Simulation summary

## Hf2ZrO6 [P-3m1]
DFT (PBE) results
electron band mass: 0.98 m_0